[optB88-vdW//r²SCAN+rVV10] H-passivated Si(100)-2×1 with each dimer atom bonded to one H, reaction Si-H* + PH2(tBu) → Si-PH(tBu)* + H2 (PH2(tBu) = (tert-butyl)phosphine), 1.18 nm² cell (remark: r2SCAN+rVV10 missed its lab check on barriers): activation barrier (from the adsorbed state) = 1.91 eV, transition-state energy (relative to the separated reactants) = 1.46 eV
[ωB97M-V//ωB97X-D3(BJ)] gaseous NHCl2, name: dichloroamine: vertical ionization energy = 10.34 eV